PbGe$_3$ (P3m1)
functional: PBEsol
D$_{calc}$: 6.535 g/cm3
average nearest-neighbor distance ⟨d$_{NN}$⟩: 2.552 Å
a-axis length: 4.218 Å
lattice parameter c: 14.02 Å
⟨d⟩ from the Pb site to its 4 NNs: 2.677 Å

WPtS4 (R3m)
functional: PBE+D3(BJ)
D$_{calc}$: 7.811 g/cm3
average nearest-neighbor distance ⟨d$_{NN}$⟩: 2.415 Å
a-axis length: 3.254 Å
lattice parameter c: 35.27 Å
⟨d⟩ from the Pt site to its 6 NNs: 2.414 Å

Ga$_4$NbSc (F222)
functional: PBEsol
D$_{calc}$: 6.817 g/cm3
a-axis length: 5.337 Å
unit-cell edge length b: 8.121 Å
lattice parameter c: 9.369 Å
⟨d⟩ from the Ga site to its 14 NNs: 2.998 Å

ZnSO$_4$ (I$\bar{4}$)
functional: PBE
D$_{calc}$: 2.805 g/cm3
average nearest-neighbor distance ⟨d$_{NN}$⟩: 1.569 Å
a-axis length: 5.021 Å
lattice parameter c: 7.583 Å
⟨d⟩ from the Zn site to its 4 NNs: 1.967 Å
lab value: ZnSO4 (orthorhombic, Pnma): density = 3.8 g/cm³ (298 K)

Al$_2$Sc$_6$CN (Fm$\bar{3}$m)
functional: PBE
D$_{calc}$: 3.272 g/cm3
average nearest-neighbor distance ⟨d$_{NN}$⟩: 2.411 Å
a-axis length: 8.921 Å
⟨d⟩ from the Al site to its 12 NNs: 3.154 Å

ordered Hf$_{0.5}$Ti$_{0.5}$Ni$_3$ (P$\bar{6}$m2)
functional: PBEsol
D$_{calc}$: 10.14 g/cm3
average nearest-neighbor distance ⟨d$_{NN}$⟩: 2.479 Å
a-axis length: 5.120 Å
lattice parameter c: 4.174 Å
⟨d⟩ from the Ti site to its 12 NNs: 2.572 Å

VNb5N6 (P-6m2)
functional: PBE
D$_{calc}$: 7.980 g/cm3
average nearest-neighbor distance ⟨d$_{NN}$⟩: 2.183 Å
a-axis length: 2.957 Å
lattice parameter c: 16.47 Å
⟨d⟩ from the V site to its 6 NNs: 2.127 Å

Ag$_2$Ru (Fm$\bar{3}$m)
functional: PBEsol
D$_{calc}$: 9.243 g/cm3
average nearest-neighbor distance ⟨d$_{NN}$⟩: 2.644 Å
a-axis length: 6.106 Å
⟨d⟩ from the Ag site to its 4 NNs: 2.644 Å